Simulation summary

Calculations on Bi1 Co1 Ti1 in F-43m, cubic with GGA-PBEsol yield a static dielectric constant κ of 33.6. With GGA-PBEsol, we obtain for Al1 Fe1 Mg1 Nb1 in F-43m, cubic (remark: doubtful) a static dielectric constant κ of 68.8. Calculations on LiF2H in R-3m (+3% biaxial strain in the (11-20) plane) with GGA-PBEsol yield a static dielectric constant κ of 9.5. Calculations on K1 Rb1 Te5 in Cm, monoclinic with N12 (remark: doubtful) yield a static dielectric constant κ of 27.2.